Calculated properties

According to HSE06, Na incorporated on the In sublattice (NaIn) in Ga1 In1 O4 Zn1 (space group R3m) (remark: a charge may not be stable; the host's gap may be too narrow) has an E(0/1-) - E$_{VBM}$ of 0.79 eV, an E$_{CBM}$ - E(0/1-) of 2.27 eV, an E(1-/2-) - E$_{VBM}$ of 0.97 eV and an E$_{CBM}$ - E(1-/2-) of 2.09 eV.